First-principles data

- zinc-blende indium phosphide, native phosphorus interstitial, charge -1, C2 symmetry, local vibrational mode: the 3rd highest of 4 found about its light atoms, in a phonon gap: DFT-r2SCAN (remark: may depend on the cell's size and k-points) proportion of the vibrational mode's kinetic energy localised on one phosphorus atom 2.17 Å from the defect's phosphorus 0.34, KE(defect P)/KE(mode) 0.33, fraction of the mode's kinetic energy on one In atom 2.49 Å from the defect P atom 0.07, fractional contribution of a nearby indium atom to the kinetic energy of the mode (greater of 2 such contributions) 0.07, fraction of the mode's kinetic energy on one In atom 2.44 Å from the defect P atom 0.04, fraction of the mode's kinetic energy on a nearby In atom (smaller contribution of 2 such atoms) 0.04
- wurtzite zinc oxide, aluminum–vacancy complex (Al_Zn–Va_Zn), charge -1, C1 symmetry, local vibrational mode: the 6th highest of 7 found about its light atoms, in a phonon gap: DFT-r2SCAN (remark: the defect has a further local mode, which wasn't calculated) KE(defect Al)/KE(mode) 0.19, fraction of the mode's kinetic energy on one O atom 1.79 Å from the defect Al atom 0.11, kinetic energy distribution (KED) fraction for the more strongly contributing of 2 O atoms located 1.80 Å from the defect Al 0.10, fraction of the mode's kinetic energy on one O atom 1.73 Å from the defect Al atom 0.05, proportion of the vibrational mode's kinetic energy carried by an O neighbour 1.80 Å away from the Al of the defect (lesser share of 2 such neighbours) 0.05
- 4H-silicon carbide [#186], boron–boron complex (B_C–B_Si), 4H polytype, charge 0, Cs symmetry, local vibrational mode: the 2nd highest of 2, mostly of atoms other than the defect's B and B, in a phonon gap: DFT-r2SCAN fraction of the mode's kinetic energy on a C atom 1.64 Å from the defect's B atom (larger fraction of 2 such atoms) 0.37, lesser of the fractional contributions to the mode kinetic energy from the 2 C neighbours 1.64 Å away from the B of the defect 0.25, mode KE fraction carried by the defect B closest to C 0.09
- bixbyite In2O3 [Ia-3], Al on In's site next to N on O's site, charge +2, C1 symmetry, local vibrational mode: the 2nd highest of 3 found about its light atoms, shared by the defect's Al and N: DFT-r2SCAN KE(defect N)/KE(mode) 0.53, KE(defect Al)/KE(mode) 0.36, angle between ⟨100⟩ and the displacement of the defect N atom 19 °
- wurtzite gallium nitride, beryllium–fluorine complex (Be_Ga–F_i), charge -1, Cs symmetry, local vibrational mode: the 5th highest of 7, in a phonon gap: DFT-r2SCAN fraction of the mode's kinetic energy on one N atom 1.81 Å from the defect Be atom 0.28, fraction of the mode's kinetic energy on one N atom 2.07 Å from the defect F atom 0.26, KE(defect F)/KE(mode) 0.16, KE(defect Be)/KE(mode) 0.06